optB86b-vdW predicts that ThBi (P63/mmc, #194) has a calculated Eg of 0.00 eV.
HLE17 gives HgCdZnSe3 (Imm2, #44) a CBM effective mass of 0.10 m_e.
HISS gives HfMo5 (Cmmm) (on the lattice of TiMo5) a near-Fermi-level density of states (DOS, window half-width ≈ 0.2 eV) of 0.339 states/eV per atom.
HSE06+D3(BJ) gives C4H6N6O3 (C2/c) (remark: doubtful: it includes the strain energy of another functional's geometry) a formation energy of -0.09 eV atom⁻¹.
PBEsol gives Li8SF6 (R-3) a CBM effective mass of 0.67 m_e.
HSE06 predicts that BaSrCu2Se2F2 (P4mm, #99) (remark: doubtful: it includes the strain energy of another functional's geometry) has a formation energy of -2.22 eV atom⁻¹.
PBEsol predicts that Ca4HgSe5 (R-3m) has an average volume per atom of 25.0 Å3/atom.
r²SCAN gives K2InScI6 (R3, #146) a CBM effective mass of 1.11 m_e.